* BaNiSi2 (space group Pmmn, No. 59): DFT (r2SCAN) (remark: metallic, and in good metals electrons carry most of the heat) B/G ratio 2.29, longitudinal wave velocity 4.70 km s⁻¹, S-wave velocity VS 2.47 km s⁻¹, mean sound speed 2.76 km s⁻¹, Debye temp. 299 K, κ_min 0.71 W m-1 K-1
* Zr4SnAsN2 (space group P-6m2, No. 187): DFT (r2SCAN) (remark: metallic, and in good metals electrons carry most of the heat) B/G ratio 1.80, longitudinal wave velocity 6.17 km s⁻¹, S-wave velocity VS 3.49 km s⁻¹, mean sound speed 3.88 km s⁻¹, Debye temp. 452 K, κ_min 1.1 W m-1 K-1
* La5GaTe8 (space group I-4, No. 82): r2SCAN+rVV10 B/G ratio 1.98, longitudinal wave velocity 3.58 km s⁻¹, S-wave velocity VS 1.97 km s⁻¹, mean sound speed 2.19 km s⁻¹, Debye temp. 205 K, κ_min 0.41 W m-1 K-1
* TbCo4B4 (space group P42/nmc): DFT (r2SCAN) (remark: metallic, and in good metals electrons carry most of the heat) B/G ratio 2.02, longitudinal wave velocity 6.83 km s⁻¹, S-wave velocity VS 3.73 km s⁻¹, mean sound speed 4.16 km s⁻¹, Debye temp. 582 K, κ_min 1.8 W m-1 K-1
* C14H24F4N4Ti (space group P-1, No. 2): r2SCAN+rVV10 B/G ratio 2.41, longitudinal wave velocity 3.83 km s⁻¹, S-wave velocity VS 1.98 km s⁻¹, mean sound speed 2.22 km s⁻¹, Debye temp. 326 K, κ_min 1.1 W m-1 K-1
* Ca3InBi2N (space group Immm): r2SCAN+rVV10 (remark: metallic, and in good metals electrons carry most of the heat) B/G ratio 2.13, longitudinal wave velocity 3.68 km s⁻¹, S-wave velocity VS 1.98 km s⁻¹, mean sound speed 2.21 km s⁻¹, Debye temp. 223 K, κ_min 0.49 W m-1 K-1
* Mn2CuZn6 (space group P6/mmm, No. 191): DFT (r2SCAN) (remark: metallic, and in good metals electrons carry most of the heat) B/G ratio 1.96, longitudinal wave velocity 4.75 km s⁻¹, S-wave velocity VS 2.62 km s⁻¹, mean sound speed 2.92 km s⁻¹, Debye temp. 361 K, κ_min 0.96 W m-1 K-1
* C2H9FeNO7P2 (space group P-1, No. 2): r2SCAN+U+rVV10 B/G ratio 1.95, longitudinal wave velocity 5.29 km s⁻¹, S-wave velocity VS 2.92 km s⁻¹, mean sound speed 3.26 km s⁻¹, Debye temp. 468 K, κ_min 1.4 W m-1 K-1